When NbV₂TiO₈ (Immm) is calculated with PBEsol, the density of states within about 0.4 eV of the Fermi level is 0.469 states/eV per atom, the spin polarisation near the Fermi level is 85.85 % and the largest spin moment on one atom is 1.028 μB.
When AsMn₂SbO₆ (R3m) is calculated with PBE, the density of states within about 0.2 eV of the Fermi level is 0.148 states/eV per atom, the spin polarisation near the Fermi level is 100 % and the largest spin moment on one atom is 3.730 μB.
We ran PBE+D3 on Al5C3N (P63/mmc) (+1% uniaxial strain along [0001]) and found that its mean electron mass is 0.35 m_e.
We ran PET-MAD-S 1.6 (machine-learned potential) on Zr2Nb3C2N3 (I4mm) (-1.5% biaxial strain in the (100) plane) and found that its volume is 11 Å³/atom.
When HfSi₅N₈ (I4̄) (uniaxially strained by -0.8% along [001]) is calculated with PET-MAD-S 1.6 (machine-learned potential), the energy relative to the unstrained cell is 0.371 meV/atom and the uniaxial stress, positive in tension is -1.348 GPa.
We ran rSCAN on MgFeF4 (Cmmm) (-2.25% uniaxial strain along [001]) and found that its largest spin moment on one atom is 3.727 μB and its uniaxial stress, positive in tension is -2.847 GPa.
When SnHfSe₄ (P4/mmm) (at p = 2 GPa) is calculated with r2SCAN, the lattice constant a is 4.597 Å, the lattice constant c is 6.814 Å, the density is 7.071 g/cm³, the mean distance to the nearest neighbour is 2.807 Å, the shortest distance from Sn to its first shell of neighbours is 2.948 Å and the longest distance from Sn to its first shell of neighbours is 2.948 Å.
We ran PET-OMat-S (machine-learned potential) on SnSiGe2 (P31m) (-3% biaxial strain in the (0001) plane) and found that its energy relative to the unstrained cell is 19.97 meV/atom and its mean in-plane stress, positive in tension is -4.254 GPa.